{"formula": "Fe2Ni", "sg": "Cmcm", "xc": "HSE", "remark": "doubtful: it includes the strain energy of another functional's geometry", "formation enthalpy [eV atom⁻¹]": -0.03}
{"formula": "In2MoO6", "sg": "I-42m", "xc": "r²SCAN", "formation enthalpy [eV atom⁻¹]": -1.92}
{"formula": "ScSe4", "sg": "P4/mcc", "xc": "MACE-MPA-0 (machine-learned potential)", "mean atomic volume [Å³/atom]": 26.1}
{"formula": "CaMg3Hf4Co6", "sg": "Pm", "xc": "PET-OMat-S (machine-learned potential)", "bulk modulus K [GPa]": 97}
{"formula": "Ag2HgSnSe4", "sg": "Pmn21", "xc": "MACE-MPA-0 (machine-learned potential)", "formation enthalpy [eV atom⁻¹]": -0.26}
{"formula": "Na2FeSnSe4", "sg": "I-4", "xc": "r²SCAN", "remark": "not the ground state; doubtful: it includes the strain energy of another functional's geometry", "formation enthalpy [eV atom⁻¹]": -0.78}
{"formula": "U3Fe2NiAl3", "sg": "P-62m", "xc": "GGA-PBEsol", "remark": "doubtful", "crystallographic density D_x [g cm⁻³]": 11.10, "average nearest-neighbor distance [Å]": 2.591, "unit cell dimension a [Å]": 6.541, "lattice constant c [Å]": 3.899, "mean Fe-site bond distance (CN = 9) [Å]": 2.689}
{"formula": "ordered ZrS1.5Se0.5", "sg": "Cm", "xc": "r2SCAN+D3(BJ)", "mean Zr-site bond distance (CN = 4) [Å]": 2.607}
{"formula": "ScIn3S6", "sg": "R32", "case": "R32 order with 50% unlike pairs", "xc": "vdW-DF-cx", "remark": "doubtful: it includes the strain energy of another functional's geometry", "total-energy difference E − E(ordered R3) [meV/atom]": 2.632}
{"formula": "Co2NiCu", "sg": "P21/m", "xc": "r²SCAN", "near-Fermi-level density of states (DOS, window half-width ≈ 0.2 eV) [states/eV per atom]": 0.883, "spin polarization near the Fermi level [%]": -66.67, "maximum local spin moment [μ_B]": 1.960}
{"formula": "C3H3FN2O3", "sg": "P21/m", "xc": "HSE06+D3(BJ)", "computed E_g [eV]": 4.72}
{"formula": "NbRu4Al3", "sg": "I4/mmm", "xc": "optB88-vdW", "remark": "doubtful: it includes the strain energy of another functional's geometry", "formation enthalpy [eV atom⁻¹]": -0.63}